r²SCAN run on SrLaNi2P2 (space group P-3m1, no. 164) finished: wavelength at the reflectance minimum = 490 nm, dip reflectivity R_dip = 26 %
r²SCAN run on Y2PSe (space group I4_1/amd, no. 141) finished: wavelength at the reflectance minimum = 640 nm, dip reflectivity R_dip = 6 %
r²SCAN run on Ca3Cu2Si4 (space group C2/m) finished: wavelength at the reflectance minimum = 420 nm, dip reflectivity R_dip = 36 %
r²SCAN run on Zr2BiSb2 (space group P4/mbm, no. 127) finished: wavelength at the reflectance minimum = 440 nm, dip reflectivity R_dip = 48 %
r²SCAN run on Ti6GeSb2 (space group P-62m) finished: wavelength at the reflectance minimum = 520 nm, dip reflectivity R_dip = 43 %
r²SCAN run on LaBi2F11 (space group Ibam, no. 72) finished: wavelength at the reflectance minimum = 630 nm, dip reflectivity R_dip = 2 %
r2SCAN+rVV10 run on BaLaSe2 (space group P6_3/mmc, no. 194) finished: wavelength at the reflectance minimum = 580 nm, dip reflectivity R_dip = 10 %
r²SCAN run on PtIn7GeO8 (space group F-43m, no. 216) finished: wavelength at the reflectance minimum = 500 nm, dip reflectivity R_dip = 22 %
r²SCAN run on PdAu2Al6 (space group Immm, no. 71) finished: wavelength at the reflectance minimum = 480 nm, dip reflectivity R_dip = 16 %
r²SCAN run on Ba4Bi3ScO12 (space group Im-3m, no. 229) finished: wavelength at the reflectance minimum = 410 nm, dip reflectivity R_dip = 12 %
r²SCAN run on HfTi2AuN (space group P4/mmm) finished: wavelength at the reflectance minimum = 550 nm, dip reflectivity R_dip = 48 %
r²SCAN run on Heusler ErPd2Sn finished: wavelength at the reflectance minimum = 430 nm, dip reflectivity R_dip = 23 %
r²SCAN run on ScMgPd2Ga2 (space group P-3m1, no. 164) finished: wavelength at the reflectance minimum = 520 nm, dip reflectivity R_dip = 42 %
r²SCAN run on Ca2MgGe2 (space group P4/mbm, no. 127) finished: wavelength at the reflectance minimum = 610 nm, dip reflectivity R_dip = 33 %
r²SCAN run on TlMnTeO6 (space group P312, no. 149) finished: wavelength at the reflectance minimum = 540 nm, dip reflectivity R_dip = 14 %
r²SCAN run on Ca4PtAu2 (space group R-3m, no. 166) finished: wavelength at the reflectance minimum = 500 nm, dip reflectivity R_dip = 23 %
r2SCAN+rVV10 run on LaSbOTe2 (space group P4/nmm, no. 129) finished: wavelength at the reflectance minimum = 410 nm, dip reflectivity R_dip = 35 %
r²SCAN run on Sc2AuGa (space group Fm-3m) finished: wavelength at the reflectance minimum = 610 nm, dip reflectivity R_dip = 40 %
r²SCAN run on Sc4Ir2Au (space group R-3m, no. 166) finished: wavelength at the reflectance minimum = 450 nm, dip reflectivity R_dip = 38 %
r²SCAN run on Ca2PtCu3Sn4 (space group P-4m2, no. 115) finished: wavelength at the reflectance minimum = 520 nm, dip reflectivity R_dip = 42 %
r²SCAN run on Ti3PdN (space group Pm-3m, no. 221) finished: wavelength at the reflectance minimum = 460 nm, dip reflectivity R_dip = 44 %
r²SCAN run on ScTiCo (space group P-62m, no. 189) finished: wavelength at the reflectance minimum = 600 nm, dip reflectivity R_dip = 49 %
r²SCAN run on Ba2GeSi3 (space group Fmmm, no. 69) finished: wavelength at the reflectance minimum = 390 nm, dip reflectivity R_dip = 36 %
r²SCAN run on Ag2CuSb (space group P4/mmm) finished: wavelength at the reflectance minimum = 690 nm, dip reflectivity R_dip = 48 %
r²SCAN run on Y4Ag3Sn (space group I4/mmm, no. 139) finished: wavelength at the reflectance minimum = 440 nm, dip reflectivity R_dip = 39 %
r²SCAN run on Mg9InGa2 (space group P4/mmm) finished: wavelength at the reflectance minimum = 520 nm, dip reflectivity R_dip = 78 %
r²SCAN run on HfTiC (space group P3m1, no. 156) finished: wavelength at the reflectance minimum = 560 nm, dip reflectivity R_dip = 32 %
r²SCAN run on MgRh3 (space group I4/mmm, no. 139) finished: wavelength at the reflectance minimum = 550 nm, dip reflectivity R_dip = 66 %
r2SCAN+rVV10 run on AgGeTe2 (space group Pmn21) finished: wavelength at the reflectance minimum = 420 nm, dip reflectivity R_dip = 34 %
r²SCAN run on Ba2Ag4Sn3Ge (space group P-4m2, no. 115) finished: wavelength at the reflectance minimum = 510 nm, dip reflectivity R_dip = 34 %
r²SCAN run on HfTiCuZn (space group F-43m, no. 216) finished: wavelength at the reflectance minimum = 500 nm, dip reflectivity R_dip = 40 %
r²SCAN run on Hf2MoCu (space group Fm-3m, no. 225) finished: wavelength at the reflectance minimum = 430 nm, dip reflectivity R_dip = 39 %